Calculations on the reaction MoCl5 → MoCl4* + Cl* at a full inhibitor layer of iodoethane (bound by EtI → C2H5* + I*; 1.7 per nm²), less one molecule per cell, on bare TiN(100) (1.78 nm² cell, gas at 10 Pa) with transition-state theory on rev-vdW-DF2//r2SCAN+rVV10 (remark: not checked against measurements; an unconfirmed saddle; its electronic state is in doubt; the inhibitors move aside, over an unknown barrier; the product can fall back, so it assumes a further step that takes 1 s; with estimated vibrations) yield a log10 of net reaction events per site per second at 250 °C, disregarding competing reactions of 1.8, a log10 of net reaction events per site per second at 400 °C, disregarding competing reactions of 1.5 and a log10 of net reaction events per site per second at 550 °C, disregarding competing reactions of 1.4.
With transition-state theory on optB88-vdW//r2SCAN+rVV10, we obtain for the reaction [C6H6N]* + HfCl4 → Cl* + [C6H6N]HfCl3 at a full inhibitor layer of aniline (bound by aniline → C6H6N* + ½ H2; 3.5 per nm²) on (110) face of tungsten with a half monolayer of atomic oxygen adsorbed in threefold hollow positions (2×1 periodicity) (supercell area 1.70 nm², p_gas = 10 Pa) (remark: not checked against measurements; from a constrained structure, not a true saddle; the top may be a constrained point on the way into the layer; with estimated vibrations) a log10 of net reaction events per site per second at 150 °C, disregarding competing reactions of -13.8, a log10 of net reaction events per site per second at 250 °C, disregarding competing reactions of -11.2 and a log10 of net reaction events per site per second at 350 °C, disregarding competing reactions of -9.4.
Calculations on the reaction O-H* + HfCl4 → O-HfCl3* + HCl at a full inhibitor layer of FC6H4NH2 (bound by FC6H4NH2 + OH* → C6H5NF* + H2O; 3.3 per nm²) on amorphous HfO2 with 6.7 OH/nm² (supercell area 1.19 nm², p_gas = 10 Pa) with transition-state theory on ωB97M-V//r2SCAN+rVV10 (remark: not checked against measurements; from a constrained structure, not a true saddle; one patch of a glass that a learned potential made; the top may be a constrained point on the way into the layer; with estimated vibrations) yield a log10 of net reaction events per site per second at 150 °C, disregarding competing reactions of 3.9, a log10 of net reaction events per site per second at 250 °C, disregarding competing reactions of 3.2 and a log10 of net reaction events per site per second at 350 °C, disregarding competing reactions of 2.7.
With transition-state theory on r2SCAN+rVV10, we obtain for the reaction [C6H6N]* + AlHMe2 → Me* + [C6H6N]AlHMe (AlHMe2 = hydridodimethylaluminium) at a full inhibitor layer of aniline (bound by aniline → C6H6N* + ½ H2; 5.4 per nm²) on bare (111) face of copper (supercell area 1.48 nm², p_gas = 10 Pa) (remark: not checked against measurements; a lower path may exist; an inhibitor lifts off the surface, over an unknown barrier; from a constrained structure, not a true saddle; includes a rearrangement of the surface; its electronic state is in doubt; the final products' energy is unknown; the top may be a constrained point on the way into the layer; with estimated vibrations) a log10 of net reaction events per site per second at 150 °C, disregarding competing reactions of -35.5, a log10 of net reaction events per site per second at 250 °C, disregarding competing reactions of -28.5 and a log10 of net reaction events per site per second at 350 °C, disregarding competing reactions of -23.7.
With transition-state theory on rev-vdW-DF2//r2SCAN+rVV10, we obtain for the reaction Mo(CO)6 → Mo(CO)5* + CO* at a full inhibitor layer of acetic acid (bound by AcOH → C2H3O* + O* + ½ H2; 3.9 per nm²) on bare Mo(110) (1.54 nm² cell, gas at 10 Pa) (remark: not checked against measurements; from a constrained structure, not a true saddle; other bonds change too; with estimated vibrations) a log10 of net reaction events per site per second at 150 °C, disregarding competing reactions of -13.1, a log10 of net reaction events per site per second at 250 °C, disregarding competing reactions of -11.3 and a log10 of net reaction events per site per second at 350 °C, disregarding competing reactions of -10.1.
With transition-state theory on ωB97M-V//r2SCAN+rVV10, we obtain for the reaction RuCp2 → Ru(C5H5)* + C5H5* (RuCp2 = bis(cyclopentadienyl)ruthenium) on amorphous Al2O3 with no terminating surface groups (supercell area 1.11 nm², p_gas = 10 Pa) (remark: r2SCAN+rVV10 missed its lab check on sticking probabilities; a lower path may exist; includes a rearrangement of the surface; one patch of a glass that a learned potential made; the product can fall back, so it assumes a further step that takes 1 s) a log10 of net reaction events per site per second at 150 °C, disregarding competing reactions of -19.7, a log10 of net reaction events per site per second at 250 °C, disregarding competing reactions of -15.9, a log10 of net reaction events per site per second at 350 °C, disregarding competing reactions of -15.3 and a log10 of net reaction events per site per second at 450 °C, disregarding competing reactions of -14.9.
Calculations on the reaction O-H* + Ru(EtCp)2 → O-Ru(EtCp)* + EtCpH (Ru(EtCp)2 = bis(ethylcyclopentadienyl)ruthenium) at a full inhibitor layer of bis(dimethylamino)dimethylsilane (bound by SiMe2(NMe2)2 + H* → SiC4H12N* + C2H7N; 2.1 per nm²), less one molecule per cell, on amorphous SiO2 with 4.1 OH/nm² (supercell area 1.45 nm², p_gas = 10 Pa) with transition-state theory on HSE06-D3(BJ)//r2SCAN+rVV10 (remark: not checked against measurements; one patch of a glass that a learned potential made; the reference layer relaxed to a lower form; the slab has a lower form; with estimated vibrations) yield a log10 of net reaction events per site per second at 150 °C, disregarding competing reactions of -21.3, a log10 of net reaction events per site per second at 250 °C, disregarding competing reactions of -17.8 and a log10 of net reaction events per site per second at 350 °C, disregarding competing reactions of -15.4.
With transition-state theory on rev-vdW-DF2//r2SCAN+rVV10, we obtain for the reaction N-H* + HfCp(NMe2)3 → N-Hf(C5H5)(NMe2)2* + HNMe2 (HfCp(NMe2)3 = (cyclopentadienyl)tris(dimethylamido)hafnium) at a full inhibitor layer of octylphosphonic acid (bound by OctPO3H2 + NH2* → PC8H18O3* + NH3; 4.3 per nm²), less one molecule per cell, on amorphous Si3N4 with surface densities of 4.3 NH2 and 4.3 NH per nm² (supercell area 1.16 nm², p_gas = 10 Pa) (remark: not checked against measurements; from a constrained structure, not a true saddle; its edge-sharing tetrahedra may be unusually reactive; one patch of a glass that a learned potential made; the final products' energy is unknown; the reference layer relaxed to a lower form; the slab has a lower form; with estimated vibrations) a log10 of net reaction events per site per second at 150 °C, disregarding competing reactions of -76.9, a log10 of net reaction events per site per second at 250 °C, disregarding competing reactions of -63.0 and a log10 of net reaction events per site per second at 350 °C, disregarding competing reactions of -53.6.
Calculations on the reaction C4H10N* → C4H9N + H* at a full inhibitor layer of butylamine (bound by BuNH2 → C4H10N* + ½ H2; 2.5 per nm²) on bare Ru(0001) (1.57 nm² cell) with transition-state theory on r2SCAN+rVV10 (remark: this method missed its lab check on layers' densities and losses; faster ways of decomposing weren't searched; the loss may only thin the layer) yield a log10 of net reaction events per site per second at 150 °C, disregarding competing reactions of -1.1, a log10 of net reaction events per site per second at 250 °C, disregarding competing reactions of 2.8, a log10 of net reaction events per site per second at 350 °C, disregarding competing reactions of 5.4 and a log10 of net reaction events per site per second at 450 °C, disregarding competing reactions of 7.3.
With transition-state theory on HSE06-D3(BJ)//r2SCAN+rVV10, we obtain for the reaction Ru(C5H5)(CO)2* + H2 → RuH(CO)2* + CpH on amorphous TiO2 with 4.1 OH per nm², carrying the product of O-H* + RuCpEt(CO)2 → O-Ru(C5H5)(CO)2* + C2H6 (1.46 nm² cell, gas at 10 Pa) (remark: not checked against measurements; its electronic state is in doubt; one patch of a glass that a learned potential made; with estimated vibrations) a log10 of net reaction events per site per second at 150 °C, disregarding competing reactions of -23.2, a log10 of net reaction events per site per second at 250 °C, disregarding competing reactions of -18.1, a log10 of net reaction events per site per second at 350 °C, disregarding competing reactions of -14.6 and a log10 of net reaction events per site per second at 450 °C, disregarding competing reactions of -12.1.
With transition-state theory on HSE06-D3(BJ)//r2SCAN+rVV10, we obtain for the reaction Ru(chd)(CO)2* + H2 → Ru(chd)(CO)(H2)* + CO on amorphous MoO3 with 4.1 OH per nm² (a model of molybdenum's native oxide), carrying the product of Ru(chd)(CO)3 → Ru(chd)(CO)2* + CO (supercell area 1.46 nm², p_gas = 10 Pa) (remark: not checked against measurements; an approximate top, which may be no true saddle; its electronic state is in doubt; one patch of a glass that a learned potential made; the precursor's own reaction is doubtful; with estimated vibrations) a log10 of net reaction events per site per second at 150 °C, disregarding competing reactions of -13.7, a log10 of net reaction events per site per second at 250 °C, disregarding competing reactions of -10.6, a log10 of net reaction events per site per second at 350 °C, disregarding competing reactions of -8.4 and a log10 of net reaction events per site per second at 450 °C, disregarding competing reactions of -6.9.